monoclinic Th2AsON (#10) | hybrid DFT (HSE06) | formation energy from the elements -2.4 eV/atom
orthorhombic LiGaB2O5 (#33) | DFT (r2SCAN) | formation energy from the elements -2.4 eV/atom
rhombohedral Cs2LaIO6 (#166) | r2SCAN+rVV10 | formation energy from the elements -1.9 eV/atom
trigonal LiLuTe2 (#164) | r2SCAN+rVV10 | formation energy from the elements -1.5 eV/atom
BaThTa2O8 (I-4) | DFT (r2SCAN) | formation energy from the elements -3.4 eV/atom
RbCuMnF6 (I-4m2) | r2SCAN+U | formation energy from the elements -2.5 eV/atom
tetragonal Rb2CuFe(CN)6 (#139) | DFT (r2SCAN) | formation energy from the elements -0.1 eV/atom
tetragonal Mn2HgSb2 (#139) | DFT (r2SCAN) | formation energy from the elements 0.0 eV/atom